First-principles data

At the r²SCAN level, Fe5IrAl6 [Cmmm] shows a magnitude of the Ir spin magnetic moment with spin-orbit coupling of 0.16 μ_B.